Simulation summary

freestanding HfO₂ membrane with (1̄01) faces and 8 cation layers, derived from the monoclinic P21/c polymorph, 3 O adsorbed as peroxide per 35 Å² cell on each surface by r2SCAN+rVV10 (remark: not checked against measurements) -> σ_surf along the 5.18 Å cell vector (tension-positive convention) -0.95 N/m, surface stress ⊥ 5.18 Å cell edge (+ tensile, − compressive) 1.59 N/m, absolute in-plane shear surface stress parallel to the 5.18 Å cell edge 0.00 N/m